Task: estimate the PBEsol+DMFT result for AlCu2FeO4 [P-3m1].
Answer: largest lasting moment of a d shell in the paramagnet 4.668 μB and largest instantaneous moment of a d shell 4.699 μB